Compound  Space group  Method  Remark  Formation energy [eV per atom]
Sr-Li-Mg-Pd compound Sr6LiMgPd6  C2/m  r²SCAN  -  -0.57
cubic ZrV2O7  Pa-3  MS1  doubtful: it includes the strain energy of another functional's geometry  -2.79
Ta2GaC  R3m  HSE06  doubtful: it includes the strain energy of another functional's geometry  -0.64
Ta-Nb-W-Mo compound Ta2NbW3Mo6  Immm  r2SCAN+SOC  doubtful: it includes the strain energy of another functional's geometry  -0.13
Sc2ZrNiCu2Al3  Amm2  r²SCAN  -  -0.56
Ta-W-Co compound TaWCo4  P63mc  r²SCAN  -  0.06
Cu2ZnSiTe2Se2  P1  HSE06  -  -0.41
V2RuIrRh8  C2/m  HSE06  -  -0.34
cesium yttrium thallium selenide (CsY2TlSe4)  P-6m2  optPBE-vdW  doubtful: it includes the strain energy of another functional's geometry  -1.65
manganese cobalt bismuth sulfide (Mn2CoBi3S6)  C2/m  r²SCAN  doubtful  -0.55
Co3Si2Ge2  Cm  PBEsol  -  -0.32
HfVS2Se2  Cm  r2SCAN+D3(BJ)-ATM  -  -1.29
Ti12Al6C5N  P-31m  LDA  doubtful: it includes the strain energy of another functional's geometry  -0.92
MgNd2TiO6  P21/c  BEEF-vdW  doubtful: it includes the strain energy of another functional's geometry  -3.25
Zn2Cd2SSeTe2  Amm2  r²SCAN  doubtful: it includes the strain energy of another functional's geometry  -0.65
Au-Ag compound Au7Ag3  C2/m  PBEsol  -  -0.05